First-principles data

monoclinic zirconia (#14), interstitial C, global-minimum configuration found for each charge state | r²SCAN (remark: not checked against measurements) | lowest principal value of the elastic dipole (positive if it expands the crystal) (charge +4, Fermi level at the valence band top) 10.0 eV | middle principal value of the elastic dipole (positive if it expands the crystal) (charge +4, Fermi level at the valence band top) 12.8 eV | highest principal value of the elastic dipole (positive if it expands the crystal) (charge +4, Fermi level at the valence band top) 25.4 eV
cuprite cuprous oxide, interstitial In, lowest-energy state along the hop path | r²SCAN (remark: a rival form or path lies close; not checked against measurements) | lowest principal value of the elastic dipole (positive if it expands the crystal) (charge +1, Fermi level at the valence band top) 16.2 eV | middle principal value of the elastic dipole (positive if it expands the crystal) (charge +1, Fermi level at the valence band top) 17.5 eV | highest principal value of the elastic dipole (positive if it expands the crystal) (charge +1, Fermi level at the valence band top) 19.4 eV